{"compound": "Ba₂SiO₄", "space_group": "P2₁/m", "method": "HSE06+BSE", "index of refraction n at a wavelength of 589 nm accounting for electron-hole attraction": 1.857, "experiment": "Ba2SiO4 (Pnma): refractive index 1.81 (at 589 nm, least principal value)"}
{"compound": "SrCa3Sn2O8", "space_group": "Amm2", "method": "HSE06+BSE", "index of refraction n at a wavelength of 589 nm accounting for electron-hole attraction": 2.025}